{"compound": "cesium cadmium scandium telluride (CsCdScTe₃)", "space_group": "Cmcm, orthorhombic", "method": "HSE", "calculated E_gap [eV]": 1.85}
{"compound": "Fe3Rh4Sb", "space_group": "P4/mmm", "method": "r²SCAN", "calculated E_gap [eV]": 0.00}
{"compound": "Lu₃NCl₆", "space_group": "C2/m, monoclinic", "method": "r2SCAN+rVV10", "calculated E_gap [eV]": 4.08}
{"compound": "LiBiSe2", "space_group": "Fd-3m", "method": "HSEsol", "calculated E_gap [eV]": 2.03}
{"compound": "rorisite (calcium chloride fluoride)", "method": "HSE", "calculated E_gap [eV]": 7.26}
{"compound": "Fe4Co4Rh", "space_group": "P4/mbm", "method": "r²SCAN", "calculated E_gap [eV]": 0.00}
{"compound": "rhombohedral antimony(III) telluride", "space_group": "R-3m, rhombohedral", "method": "HSE", "calculated E_gap [eV]": 0.48, "experiment": "band gap = 0.3 eV (rhombohedral)"}
{"compound": "potassium copper vanadium sulfide (K₂CuVS₄)", "space_group": "Fddd, orthorhombic", "method": "HSE", "calculated E_gap [eV]": 2.29}
{"compound": "potassium bismuth iron oxide (KBiFe₂O₅)", "space_group": "P4/mmm, tetragonal", "method": "HSE", "calculated E_gap [eV]": 2.90, "experiment": "KBiFe2O5 (phase not stated): band gap = 1.6 eV"}
{"compound": "sodium lanthanum bismuth sulfide (Na₂LaBiS₄)", "space_group": "C2, monoclinic", "method": "HSE06 with spin-orbit coupling", "calculated E_gap [eV]": 1.15}
{"compound": "Au₂(Se₂O₅)(SeO₃)₂", "space_group": "C2/c, monoclinic", "method": "HSE", "calculated E_gap [eV]": 3.06}
{"compound": "lutetium cobalt boride (LuCo₃B₂)", "space_group": "P6/mmm, hexagonal", "system": "spin polarisation off", "method": "r²SCAN", "calculated E_gap [eV]": 0.00, "experiment": "LuCo3B2 (P6/mmm): band gap = 0 eV (a metal, no gap)"}
{"compound": "MgCN₂ (magnesium cyanamide)", "space_group": "R-3m, rhombohedral", "method": "DD-r2SCANH", "calculated E_gap [eV]": 6.72}
{"compound": "LiBe3BO5", "space_group": "P1", "method": "GGA-PBEsol", "calculated E_gap [eV]": 7.48}
{"compound": "Ni7O8", "space_group": "Fm-3m", "method": "HSE", "calculated E_gap [eV]": 2.63}
{"compound": "yttrium zinc indium telluride (YZnInTe₃)", "space_group": "Cmcm, orthorhombic", "method": "HSE", "calculated E_gap [eV]": 1.43}
{"compound": "lead magnesium iodide (PbMg₂I₆)", "space_group": "P-31m, trigonal", "method": "HSE06+D3", "calculated E_gap [eV]": 3.45}
{"compound": "lead platinum sulfide (PbPtS₃)", "space_group": "Pnma, orthorhombic", "method": "HSE", "calculated E_gap [eV]": 0.84}
{"compound": "K3Li3P2", "space_group": "R-3m", "method": "HSE", "calculated E_gap [eV]": 1.91}
{"compound": "Li₅BO₄", "space_group": "P2₁/m, monoclinic", "method": "r2SCAN+rVV10", "calculated E_gap [eV]": 6.82}
{"compound": "BaTeO₄ (barium tellurate)", "space_group": "I4₁/a, tetragonal", "method": "HSE", "calculated E_gap [eV]": 4.62}
{"compound": "Si₂O₃(OH)₂", "space_group": "C2, monoclinic", "method": "DD-r2SCANH", "calculated E_gap [eV]": 10.58}
{"compound": "intermetallic RbKInGa₂", "space_group": "I4/mmm, tetragonal", "method": "HSE", "calculated E_gap [eV]": 0.50}
{"compound": "orthorhombic cerium tantalate", "method": "HSE", "calculated E_gap [eV]": 3.03}